{"compound": "Si: the Si(001) surface with 1 Sb, 1 Si and 3 H added, structure a7790f", "method": "r2SCAN", "energy from the start [eV]": -0.49}
{"compound": "HfO2: monoclinic HfO2 with 1 Cu, 1 F and 1 H added, and 1 O removed, in charge state +1, structure 9e9b84", "method": "PBEsol", "energy from the start [eV]": -1.00}
{"compound": "SiC: 4H-SiC with 3 C added and 1 Si removed, structure 8be9a0", "method": "r2SCAN", "energy from the start [eV]": -5.13}
{"compound": "SiO2: α-quartz with 1 Ge and 3 O added, and 1 Si removed, structure 1e424e", "method": "PBEsol", "energy from the start [eV]": -1.99}
{"compound": "Al2O3: α-Al2O3 with 1 C, 1 N and 1 H added, and 1 Al removed, in charge state −1, structure ff96a0", "method": "PBEsol", "energy from the start [eV]": -7.32}
{"compound": "AlN: AlN with 5 N added, in charge state +2, structure b41868", "method": "PBEsol", "energy from the start [eV]": -0.14}
{"compound": "In2O3: In2O3 with 1 Al, 1 N and 2 H added, and 1 In removed, in charge state −1, structure 356cd3", "method": "r2SCAN", "energy from the start [eV]": -4.45}